Computed values

Crystal, Symmetry, Case, Method, Conduction band minimum below the vacuum level [eV], lab value
TlHF2, I4/mcm, "(100) surface, 14.6 Å film", hybrid DFT (HSE06), 2.83, -
BaWO4, P21/m, "(001) surface, 7.3 Å film", DFT (r2SCAN), 3.59, -
Cl6HfLi2, "R-3, rhombohedral", "nanosheet, layer count 1", HISS, 3.26, -
CuInS2(0 1 0) slab, "Pna2_1, orthorhombic", slab thickness = 7.7 Å, DFT-PBEsol, 4.42, "CuInS2 (chalcopyrite, I-42d): electron affinity 4.04 eV"